PBE gives BeFeNi3Si3 in R3, No. 146 an E_form of -0.5 eV atom⁻¹. HSE06 predicts that LiLuSe2 in P4/mmm has an E_form of -1.8 eV atom⁻¹.